First-principles data

Formula & Space group & System & Theory & Remark & Average electron effective mass [m0] & measured \\
\hline
ordered Al₀.₂₅Sc₀.₂₅In₀.₅N & I4̄m2, no. 119 & - & DFT (r2SCAN) & - & 0.18 & - \\
zinc-blende cadmium telluride & F4̄3m, no. 216 & pressure: 1.5 GPa & DFT (PBEsol) & - & 0.06 & CdTe (zincblende, F-43m) at ambient pressure: electron mass 0.1 m_e (300 K) \\
NbKO₂ & P6₃/mmc, no. 194 & - & DFT (LDA) & - & 0.63 & - \\
rock-salt RbH & Fm-3m & - & DFT (LDA) & - & 0.43 & - \\
ZnSnO₂ & I4̄2d, no. 122 & - & AM05 & doubtful: the gap is so narrow that the bands may be inverted & 0.44 & - \\
zinc-blende silicon carbide & - & under uniaxial strain of -0.8% in the [110] direction & GFN1-xTB (tight binding) & doubtful & 0.43 & unstrained SiC (3C, F-43m): electron mass 0.32 m_e (conductivity) \\
zinc-blende BeS & F-43m & at 9 GPa & r2SCAN+D3(BJ) & - & 0.35 & - \\
zinc-blende ZnO & - & - & DFT (r2SCAN) & - & 0.18 & ZnO (P63mc): electron mass 0.286 m_e (cyclotron mass at 117 meV photon energy, cyclotron resonance) \\
zinc-blende GaP & F-43m & - & DFT (PBEsol) & - & 0.31 & electron mass 0.25 m_e (n-type, cyclotron mass, B along [100], pulsed-field cyclotron resonance) \\
CaCAs₂ & R3̄m, no. 166 & - & AM05 & doubtful & 0.88 & - \\
ordered Cd₀.₂₅Zn₀.₇₅O & P4̄3m, no. 215 & - & PBE+D3(BJ) & - & 0.09 & - \\
PbAs₂O₆ & P3̄1m, no. 162 & - & DFT (PBEsol) & - & 0.35 & - \\